Within r²SCAN+rVV10, the reaction Si-N + HCl → Si-Cl + H-N of one molecule with one Si-N bond in amorphous Si2N2O (at one 1.76 Å bond picked as typical, with the attacked Si bonded to 1 O and 3 N, and the leaving N to 3 Si at angles of 134° and 139° to the bond, with the molecule beside it, before it reacts) (remark: a learned potential made the glass) is found to have a distance from the attacked Si to the leaving N of 1.84 Å, a distance from the attacked Si to the molecule's Cl of 2.40 Å, a distance from the molecule's Cl to the transferred H of 1.54 Å and a distance from the leaving N to the transferred H of 2.66 Å. The reaction Si-N + HBr → Si-Br + H-N of one molecule with one Si-N bond in Si4O5N2 in non-crystalline form (at one 1.75 Å bond picked for a low transition state, with the attacked Si bonded to 2 O and 2 N, and the leaving N to 3 Si at angles of 115° and 129° to the bond, in the product) was studied in r²SCAN+rVV10 (remark: a learned potential made the glass; the attacked bond doesn't fully break), where its distance from the attacked Si to the leaving N equals 1.94 Å, its distance from the attacked Si to the molecule's Br equals 2.48 Å, its distance from the molecule's Br to the transferred H equals 2.23 Å and its distance from the leaving N to the transferred H equals 1.04 Å.